First-principles data

r2SCAN predicts that a Ga atom (neighbours O at 1.86, 1.87 and 1.91 Å; nearest metal Zn at 3.03 Å; 2.13 Å from the defect) with the most spin in its sphere at an O vacancy holding one H (charge 0; as H on metal; the missing O was bonded to 1 In, 1 Ga and 1 Zn; nearest metals Ga at 2.1 Å, Zn at 2.2 Å, In at 2.2 Å, Zn at 3.3 Å and Zn at 3.5 Å) in non-crystalline In–Ga–Zn oxide with [In]:[Ga]:[Zn] = 1:3:6 (remark: a learned potential made the glass; it may ionize in a larger cell; this form is never the stable one in HSE06) has a local s spin magnetization inside the PAW sphere of 0.191 electrons, a p-orbital spin population in the atom's PAW sphere of 0.132 electrons and a d-orbital spin population in the atom's PAW sphere of -0.003 electrons.
r2SCAN+rVV10//rev-vdW-DF2 predicts that decomposition of adsorbed Al(CH$_{3}$)$_{2}$Cl$_{2}$ to adsorbed Al(CH$_{3}$)Cl$_{2}$ and adsorbed CH$_{3}$ on Al/Ru-terminated RuAl(110) (remark: the same calculation in rev-vdW-DF2 missed its lab check; a bond is so stretched that an adsorbate may be little more than its pieces; the slab's lower magnetic state isn't used; further bonds break past the saddle) has an activation energy from the adsorbed reactant of 0.03 eV.
HSE06+D3(BJ)//r2SCAN+rVV10 gives a 4-atom Mg cluster on bare GaAs(110) (lowest form found, unreacted with the surface) (remark: the same calculation in r2SCAN+rVV10 missed its lab check; a larger cell may hold a lower, longer shape; the flat form isn't level) an energy per atom to break the cluster up completely into isolated adatoms on the surface of 0.01 eV, a mean adsorption energy per atom relative to free atoms (positive = exothermic) of 1.62 eV and an E$_{frag}$ (2 + 2 atoms, fragments adsorbed) of 0.61 eV.
DD-PBE0 on HSE06 geometries gives a ruthenium substitutional on zirconium (Ru$_{Zr}$) in monoclinic ZrO$_{2}$ (charge 0, spin 1, about C1 symmetry) a net unpaired spin on all oxygen atoms combined of 0.40 electrons, a net unpaired spin on all ruthenium atoms combined of 1.57 electrons and a net unpaired spin on all zirconium atoms combined of 0.03 electrons.